Formula	Theory	Remark	Reaction enthalpy at 298 K [kJ/mol]
gas-phase reaction Si(vinyl)(NMe2)3 → SiH(NMe2)3 + C2H2	CCSD(T)//PBE0-D3(BJ)	not checked against measurements	178.0